Calculated properties

[r2SCAN] Ti2W (P21/m): Ti 3d contribution to N(E_F) in states per eV per Ti atom = 1.19, W 5d contribution to N(E_F) in states per eV per W atom = 0.62
[r2SCAN] AlPd₆Y₁₂ (#204): interstitial electron count per f.u. = 0.56